[PET-OMAD, anharmonic (SCPH), on a structure that the potential relaxed and DFT didn't] orthorhombic ordered Sr0.75Ca0.25S [Cmmm], temperature: 300: static frequency of the softest supercell mode at 300 K from SCPH with an MLIP = 50 cm-1, lowest static phonon frequency among unit-cell-doubling modes at 300 K from SCPH using a machine-learning interatomic potential = 61 cm-1, static frequency of the lowest-lying zone-centre optic mode, provided it is polar, at 300 K by SCPH with a machine-learning interatomic potential = 86 cm-1, anharmonicity measure σ including zero-point motion at 300 K from SCPH with a machine-learned potential = 0.22, vibrational free energy at 300 K from SCPH with a machine-learned potential = -20.8 meV/atom, lowest temperature of dynamical stability from SCPH with an MLIP = 0.0 K
[DFT (r2SCAN)] hexagonal Al(IO3)3 (aluminum iodate) [P6_3]: mean atomic volume = 14.2 Å3/atom